Calculated properties

Task: estimate the r²SCAN+rVV10 result for AgLaSrTe₂S (Cmcm).
Answer: elastic constant (C44) 24.7 GPa, elastic constant (C55) 24.6 GPa and elastic constant (C66) 32.9 GPa

Task: estimate the r²SCAN result for Ga₂FeMn (P4/mmm).
Answer: elastic constant (C11) 171 GPa, elastic constant (C12) 114 GPa, elastic constant (C13) 84.3 GPa, elastic constant (C33) 190 GPa, elastic constant (C44) 82.3 GPa and elastic constant (C66) 110 GPa

Q: What does r²SCAN give for Zn₃Cu₅ (Cmmm)?
A: The elastic constant (C44) is 68.2 GPa, the elastic constant (C55) is 90.7 GPa and the elastic constant (C66) is 89.0 GPa.

Q: What does r²SCAN give for Pt6CuSn (P4/mmm)?
A: The elastic constant (C11) is 291 GPa, the elastic constant (C12) is 203 GPa, the elastic constant (C13) is 204 GPa, the elastic constant (C33) is 279 GPa, the elastic constant (C44) is 77.3 GPa and the elastic constant (C66) is 72.4 GPa.

Task: estimate the r²SCAN result for Ga₃Rh₄Ni (Pmmm).
Answer: elastic constant (C44) 55.6 GPa, elastic constant (C55) 105 GPa and elastic constant (C66) 113 GPa

Task: estimate the r²SCAN+U result for iron metagermanate clinopyroxene.
Answer: elastic constant (C44) 63.4 GPa, elastic constant (C55) 52.0 GPa, elastic constant (C66) 42.6 GPa, elastic constant (C15) 24.5 GPa, elastic constant (C25) 22.0 GPa and elastic constant (C35) 20.5 GPa

Q: What does r²SCAN+U give for SnFe₂Ba₃O₉ (P3̄m1)?
A: The elastic constant (C11) is 274 GPa, the elastic constant (C12) is 84.8 GPa, the elastic constant (C13) is 72.6 GPa, the elastic constant (C33) is 286 GPa, the elastic constant (C44) is 82.3 GPa and the elastic constant (C14) is 15.7 GPa.

Task: estimate the r²SCAN+rVV10 result for C₁₈H₂₀N₄NiO₆ (P1̄).
Answer: elastic constant (C11) 31.6 GPa, elastic constant (C12) 18.1 GPa, elastic constant (C13) 18.9 GPa, elastic constant (C22) 55.0 GPa, elastic constant (C23) 16.6 GPa and elastic constant (C33) 49.5 GPa

Task: estimate the r²SCAN+rVV10 result for Sr₂Se₃ (C2/c).
Answer: elastic constant (C44) 20.8 GPa, elastic constant (C55) 35.2 GPa, elastic constant (C66) 18.7 GPa, elastic constant (C15) -14.4 GPa, elastic constant (C25) -7.4 GPa and elastic constant (C35) 8.0 GPa

Task: estimate the r²SCAN result for ZrB (zirconium monoboride) (Pnma).
Answer: elastic constant (C11) 351 GPa, elastic constant (C12) 72.4 GPa, elastic constant (C13) 106 GPa, elastic constant (C22) 423 GPa, elastic constant (C23) 87.6 GPa and elastic constant (C33) 292 GPa

Task: estimate the r²SCAN result for Sc6Al2CN (Fm-3m).
Answer: elastic constant (C11) 238 GPa, elastic constant (C12) 47.7 GPa and elastic constant (C44) 91.3 GPa

Q: What does r²SCAN give for NbZrSb (I4/mmm)?
A: The elastic constant (C11) is 152 GPa, the elastic constant (C12) is 130 GPa, the elastic constant (C13) is 98.0 GPa, the elastic constant (C33) is 259 GPa, the elastic constant (C44) is 39.2 GPa and the elastic constant (C66) is 120 GPa.